Simulation summary

NiAl [Pm-3m], I migration by the interstitial mechanism, at rest I takes a site of Al and pushes that atom out, at the highest saddle for diffusion in three dimensions, I next to 8 Ni and 6 Al, host Al/Ni displaced off the lattice sites by r²SCAN -> I vibrational energy ħω (lowest of three modes, frozen host lattice) 16 meV, I LVM energy (middle of 3 modes, fixed host) 16 meV, highest vibrational mode energy ħω of I (host atoms fixed) 20 meV